| Compound | Space group | System | Functional | Remark | Result |
|---|---|---|---|---|---|
| rhombohedral HfGe5N8 | #166 | - | DFT-HSE06 | - | theoretical largest spacing between adjacent energy levels near the Fermi level 2.302 eV; theoretical HOMO-LUMO energy gap ΔEHL 2.302 eV |
| tetragonal CoNi4 (110) surface | #87 | 7.8 Å thick | DFT-HSE06 | - | magnetic moment per atom 1.12 μ_B/atom |
| rhombohedral Cs4BeAsP | #160 | - | DFT (LDA) | - | bulk modulus 17 GPa |
| trigonal MoN | #156 | point defect Bi_Mo, on 1 of 18 sublattice sites | DFT-HSE06 | - | substitutional energy 5.05 eV |
| tetragonal Ag2ZnAlTe4 | #82 | - | rMS-RPBEl | - | DOS near EF (about ±0.4 eV) 0.517 states/eV per atom |
| FeAu4 | - | (101) film, about 8 Å thick ({551} on the underlying cubic axes), with Ag for the outermost Au | DFT-r2SCAN | - | theoretical energy gap 0.00 eV |
| tetragonal GaAl2BN4 (100) surface | #82 | 6.3 Å thick | DFT-r2SCAN | - | average nearest-neighbor distance 1.683 angstrom; separation of the film's two opposite outermost atomic planes 5.852 angstrom; shortest interatomic distance 1.493 angstrom |
| tetragonal Rb2MgMnF6 | #123 | point defect Ag_Mg, on 1 of 4 sublattice sites | rMS-RPBEl | not the ground state | cell spin magnetic moment 19 μ_B; highest spin moment of any atom 4.432 μ_B |
| tetragonal Y3AgZn2 | #123 | - | DFT-PBEsol | - | mean atomic volume 22.1 Å³ per atom |
| In2AlSb3 | Pmmn | (100) surface, 5.0 Å film | DFT-r2SCAN | doubtful | E_vac − EF 4.48 eV |
| CdZnSnSe4 | I-4 | Sb substituting for Sn, 1 in 5 | PBEsol+SOC | doubtful: the moment doesn't fit the electron count, so bands are partly filled on this k-mesh | cell spin magnetic moment 0.745 μ_B; highest spin moment of any atom 0.089 μ_B; largest orbital moment magnitude on any atom 0.003 μ_B |
| rhombohedral ZrCu9In2 | #166 | neutral point defect V_Cu (site 2 of 3), 36 atoms per supercell | DFT-PBEsol | - | DOS near EF (about ±0.4 eV) 0.475 states/eV per atom |